Calculated properties

With r2SCAN, we obtain for zincblende cadmium(II) sulfide [F$\bar{4}$3m] a strongest infrared line of 228 cm-1, a strongest infrared line's intensity of 564 km/mol, a total infrared intensity of 564 km/mol and a highest polar longitudinal frequency of 293 cm-1. In experiments on CdS (F-43m), the zone-centre LO phonon is 305 cm⁻¹ (zincblende, approximate).
With PBEsol+U, we obtain for Ni$_{5}$O$_{8}$ [C2/m] a strongest infrared line of 625 cm-1, a strongest infrared line's intensity of 1465 km/mol, a total infrared intensity of 5395 km/mol and a highest polar longitudinal frequency of 694 cm-1.
Calculations on Ca$_{2}$Co$_{2}$B$_{2}$P$_{4}$O$_{16}$(OH)$_{2}$·4H$_{2}$O [P$\bar{1}$] with r2SCAN+U and HSE06 yield a strongest infrared line of 3520 cm-1, a strongest infrared line's intensity of 3968 km/mol, a total infrared intensity of 35508 km/mol and a highest polar longitudinal frequency of 3728 cm-1.
Calculations on Nb2O5 [P212121] with r2SCAN yield a strongest infrared line of 543 cm-1, a strongest infrared line's intensity of 2305 km/mol, a total infrared intensity of 13206 km/mol and a highest polar longitudinal frequency of 968 cm-1.
With r2SCAN, we obtain for Mg$_{3}$B$_{7}$O$_{13}$F boracite a strongest infrared line of 948 cm-1, a strongest infrared line's intensity of 2235 km/mol, a total infrared intensity of 19794 km/mol and a highest polar longitudinal frequency of 1432 cm-1.
With r2SCAN, we obtain for SrSn(PO$_{4}$)$_{2}$ [C2/m] a strongest infrared line of 955 cm-1, a strongest infrared line's intensity of 2337 km/mol, a total infrared intensity of 8366 km/mol and a highest polar longitudinal frequency of 1214 cm-1.
With PBEsol, we obtain for Gd3Al5O12 [Ia-3d] a strongest infrared line of 672 cm-1, a strongest infrared line's intensity of 2765 km/mol, a total infrared intensity of 15380 km/mol and a highest polar longitudinal frequency of 817 cm-1.
With r2SCAN, we obtain for Ti$_{3}$O$_{3}$N$_{2}$ [Cm] a strongest infrared line of 408 cm-1, a strongest infrared line's intensity of 7350 km/mol, a total infrared intensity of 19893 km/mol and a highest polar longitudinal frequency of 864 cm-1.
Calculations on wurtz-kesterite Li$_{2}$CoSnS$_{4}$ with r2SCAN and PBEsol+U yield a strongest infrared line of 341 cm-1, a strongest infrared line's intensity of 412 km/mol, a total infrared intensity of 2368 km/mol and a highest polar longitudinal frequency of 410 cm-1.
Calculations on LaSiF$_{7}$ [P2$_{1}$/m] with r2SCAN yield a strongest infrared line of 739 cm-1, a strongest infrared line's intensity of 901 km/mol, a total infrared intensity of 3700 km/mol and a highest polar longitudinal frequency of 862 cm-1.
Calculations on Sr$_{3}$Bi$_{2}$Se$_{6}$ [R$\bar{3}$m] with r2SCAN+rVV10 and r2SCAN yield a strongest infrared line of 114 cm-1, a strongest infrared line's intensity of 951 km/mol, a total infrared intensity of 3247 km/mol and a highest polar longitudinal frequency of 214 cm-1.
With r2SCAN+rVV10 and r2SCAN, we obtain for BiScSe$_{3}$ [P2$_{1}$/m] a strongest infrared line of 195 cm-1, a strongest infrared line's intensity of 637 km/mol, a total infrared intensity of 2450 km/mol and a highest polar longitudinal frequency of 295 cm-1.
With r2SCAN, we obtain for AgAsO$_{4}$ [C2/c] a strongest infrared line of 752 cm-1, a strongest infrared line's intensity of 1148 km/mol, a total infrared intensity of 4052 km/mol and a highest polar longitudinal frequency of 867 cm-1.
With r2SCAN, we obtain for alpha-Y$_{2}$TiO$_{5}$ a strongest infrared line of 337 cm-1, a strongest infrared line's intensity of 1893 km/mol, a total infrared intensity of 8323 km/mol and a highest polar longitudinal frequency of 884 cm-1.
Calculations on MgZn$_{2}$As$_{2}$ [P$\bar{3}$m1] with r2SCAN yield a strongest infrared line of 179 cm-1, a strongest infrared line's intensity of 1028 km/mol, a total infrared intensity of 2450 km/mol and a highest polar longitudinal frequency of 273 cm-1.
With r2SCAN and HSE06, we obtain for AgNb2O6 [P21/c] a strongest infrared line of 520 cm-1, a strongest infrared line's intensity of 2274 km/mol, a total infrared intensity of 17813 km/mol and a highest polar longitudinal frequency of 903 cm-1.
With r2SCAN, we obtain for CuAu2PS4 [P1] a strongest infrared line of 501 cm-1, a strongest infrared line's intensity of 601 km/mol, a total infrared intensity of 1684 km/mol and a highest polar longitudinal frequency of 523 cm-1.
With r2SCAN, we obtain for ZrTiSnO6 [P42nm] a strongest infrared line of 195 cm-1, a strongest infrared line's intensity of 3068 km/mol, a total infrared intensity of 13790 km/mol and a highest polar longitudinal frequency of 761 cm-1.
With r2SCAN, we obtain for BaCdPF [P4/nmm] a strongest infrared line of 172 cm-1, a strongest infrared line's intensity of 1033 km/mol, a total infrared intensity of 1696 km/mol and a highest polar longitudinal frequency of 338 cm-1.
With r2SCAN+rVV10 and r2SCAN, we obtain for Ge$_{3}$Sb$_{2}$O$_{9}$ [P6$_{3}$/m] a strongest infrared line of 779 cm-1, a strongest infrared line's intensity of 3808 km/mol, a total infrared intensity of 10317 km/mol and a highest polar longitudinal frequency of 928 cm-1.
With r2SCAN, we obtain for SrAg$_{2}$SnS$_{4}$ [I222] a strongest infrared line of 166 cm-1, a strongest infrared line's intensity of 301 km/mol, a total infrared intensity of 2049 km/mol and a highest polar longitudinal frequency of 371 cm-1.
Calculations on Na$_{2}$Mg(SeO$_{4}$)$_{2}$·2H$_{2}$O [P$\bar{1}$] with r2SCAN yield a strongest infrared line of 3432 cm-1, a strongest infrared line's intensity of 3945 km/mol, a total infrared intensity of 13858 km/mol and a highest polar longitudinal frequency of 3490 cm-1.
With r2SCAN, we obtain for β-hexaboron monoxide a strongest infrared line of 1043 cm-1, a strongest infrared line's intensity of 758 km/mol, a total infrared intensity of 1966 km/mol and a highest polar longitudinal frequency of 1152 cm-1.
With r2SCAN, we obtain for gamma-phosphorus(V) nitride a strongest infrared line of 767 cm-1, a strongest infrared line's intensity of 4051 km/mol, a total infrared intensity of 11637 km/mol and a highest polar longitudinal frequency of 1297 cm-1.